{"formula": "Ga₃SiY₃", "sg": "Imm2", "xc": "r²SCAN", "magnetic moment [μB/atom]": 0.1}